First-principles data

* FeNi5Pd2 [I4/mmm]: DFT (r2SCAN) Fe–Ni nearest-neighbor distance 2.46 Å, Ni–Ni nearest-neighbor distance 2.46 Å, Pd–Pd nearest-neighbor distance 2.60 Å
* Cs2La2HfSe6 [#12]: r²SCAN+rVV10 Hf–Se nearest-neighbor distance 2.70 Å, La–Se nearest-neighbor distance 3.00 Å, Cs–Se nearest-neighbor distance 3.57 Å
* Ca3YSe4 [#65]: r²SCAN+rVV10 Y–Se nearest-neighbor distance 2.89 Å, Ca–Se nearest-neighbor distance 2.92 Å
* ScNbSn [#129]: DFT (r2SCAN) Nb–Nb nearest-neighbor distance 2.89 Å, Nb–Sn nearest-neighbor distance 2.93 Å, Sc–Sn nearest-neighbor distance 2.95 Å
* CuP4S3Br [#64]: r²SCAN+rVV10 P–S nearest-neighbor distance 2.09 Å, Cu–P nearest-neighbor distance 2.22 Å, Cu–Br nearest-neighbor distance 2.46 Å
* AgPdSe3 [#12]: DFT (r2SCAN) Se–Se nearest-neighbor distance 2.47 Å, Pd–Se nearest-neighbor distance 2.52 Å, Ag–Se nearest-neighbor distance 2.66 Å
* SrMg4Au5 [P4/mmm]: DFT (r2SCAN) Mg–Au nearest-neighbor distance 2.81 Å, Sr–Au nearest-neighbor distance 3.27 Å
* AgIrI4 [#12]: r²SCAN+rVV10 Ir–I nearest-neighbor distance 2.69 Å, Ag–I nearest-neighbor distance 2.99 Å
* Rb2CuTaTe4 [#70]: r²SCAN+rVV10 Cu–Te nearest-neighbor distance 2.60 Å, Ta–Te nearest-neighbor distance 2.62 Å, Rb–Te nearest-neighbor distance 3.71 Å
* LYB [#14]: DFT (r2SCAN) B–O nearest-neighbor distance 1.35 Å, Li–O nearest-neighbor distance 1.84 Å, Y–O nearest-neighbor distance 2.29 Å
* La10GaSi5 [#5]: DFT (r2SCAN) Si–Si nearest-neighbor distance 2.56 Å, Ga–Si nearest-neighbor distance 2.64 Å, La–Si nearest-neighbor distance 3.12 Å
* Li2LaNpO6 [R-3]: DFT (r2SCAN) Li–O nearest-neighbor distance 1.97 Å, Np–O nearest-neighbor distance 2.01 Å, La–O nearest-neighbor distance 2.43 Å
* ordered Zr0.2Ti0.8Ru [#123]: DFT (r2SCAN) Ti–Ru nearest-neighbor distance 2.66 Å, Zr–Ru nearest-neighbor distance 2.78 Å
* Mg3UN4 [I4/mmm]: DFT (r2SCAN) U–N nearest-neighbor distance 2.04 Å, Mg–N nearest-neighbor distance 2.19 Å
* MgCd5P2Cl6 [P-3m1]: r²SCAN+rVV10 Cd–P nearest-neighbor distance 2.43 Å, Mg–Cl nearest-neighbor distance 2.54 Å
* CrCo [#8]: DFT (r2SCAN) Co–Co nearest-neighbor distance 2.41 Å, Cr–Cr nearest-neighbor distance 2.42 Å
* Cr3Ir5 [#65]: DFT (r2SCAN) Cr–Ir nearest-neighbor distance 2.67 Å, Ir–Ir nearest-neighbor distance 2.68 Å
* orthorhombic copper metagermanate: DFT (r2SCAN) Ge–O nearest-neighbor distance 1.75 Å, Cu–O nearest-neighbor distance 1.93 Å
* Ba3Pd3Zn8 [#71]: DFT (r2SCAN) Pd–Zn nearest-neighbor distance 2.57 Å, Ba–Pd nearest-neighbor distance 3.22 Å, Ba–Zn nearest-neighbor distance 3.33 Å
* cadmium pyroantimonate [#74]: DFT (r2SCAN) Sb–O nearest-neighbor distance 1.95 Å, Cd–O nearest-neighbor distance 2.18 Å
* Ba2CuAu3Bi4 [#115]: r²SCAN+rVV10 Au–Bi nearest-neighbor distance 2.77 Å, Cu–Bi nearest-neighbor distance 2.83 Å, Ba–Cu nearest-neighbor distance 3.67 Å
* Cs2CuFeBr6 [#139]: r²SCAN+U+rVV10 Cu–Br nearest-neighbor distance 2.48 Å, Fe–Br nearest-neighbor distance 2.57 Å, Cs–Br nearest-neighbor distance 3.70 Å
* C15H15CuN2O6P [#2]: r²SCAN+rVV10 Cu–O nearest-neighbor distance 1.94 Å
* K4U3TiS8 [#166]: r²SCAN+rVV10 Ti–S nearest-neighbor distance 2.66 Å, U–S nearest-neighbor distance 2.77 Å, K–S nearest-neighbor distance 3.13 Å